According to vdW-DF-cx, SnSe (P3m1) has a density of 5.79 g/cm³, an energy above competing phases of 103 meV/atom and a states at Fermi level of 0.11 per eV per atom. Experiment gives SnSe (Pnma) a density of 6.18 g/cm³ (theoretical (fully dense) density).
At the r2SCAN+rVV10 level, BiCuHgOSe₂ (P2₁/m) shows a volume of 20.1 Å³ per atom.